First-principles data

Q: What does r²SCAN+rVV10 give for the hexagonal NbN(10-11)/Bi2Te2Se(0001) interface?
A: The minimum distance across the interface d_min is 2.78 angstrom and the interface dipole is -0.135 eV.

Task: estimate the r²SCAN+rVV10 result for the Cu(110)/SrY2O4(101) interface, lattice match 3.
Answer: minimum distance across the interface d_min 1.93 angstrom and interface dipole 1.75 eV

Task: estimate the r²SCAN+rVV10 result for the LaBi(100)/rhombohedral MoS2(0001) interface.
Answer: minimum distance across the interface d_min 3.17 angstrom and interface dipole -0.842 eV

Task: estimate the r²SCAN+rVV10 result for the NdSb(100)/CaHBr(001) interface.
Answer: minimum distance across the interface d_min 3.57 angstrom and interface dipole 0.274 eV

Q: What does r²SCAN+rVV10 give for the RuB2(100)/CaZn2P2(0001) interface?
A: The minimum distance across the interface d_min is 2.07 angstrom and the interface dipole is 1.31 eV.

Q: What does r²SCAN+rVV10 give for the WTe2(001)/AlN(11-20) interface, lattice match 3?
A: The minimum distance across the interface d_min is 3.02 angstrom and the interface dipole is -0.258 eV.

Q: What does r²SCAN+rVV10 give for the Cu(100)/PtS(101) interface?
A: The minimum distance across the interface d_min is 2.17 angstrom and the interface dipole is -0.453 eV.

Q: What does r²SCAN+rVV10 give for the Ti3AlC(100)/PbZrO3(001) interface?
A: The minimum distance across the interface d_min is 1.95 angstrom and the interface dipole is 1.74 eV.

Task: estimate the r²SCAN+rVV10 result for the Au(100)/BaSe(100) interface.
Answer: minimum distance across the interface d_min 2.73 angstrom and interface dipole 2.11 eV

Q: What does r²SCAN+rVV10 give for Cmcm YGe(001) on R-3m Sb2Te2Se(0001)?
A: The minimum distance across the interface d_min is 2.71 angstrom and the interface dipole is -0.951 eV.

Task: estimate the r²SCAN+rVV10 result for Pnma IrSi(101) on I41/amd BaCu2O2(112).
Answer: minimum distance across the interface d_min 1.66 angstrom and interface dipole 2.03 eV

Task: estimate the r²SCAN+rVV10 result for the Nb2B3(010)/Sc2Se3(001) interface.
Answer: minimum distance across the interface d_min 2.54 angstrom and interface dipole -0.298 eV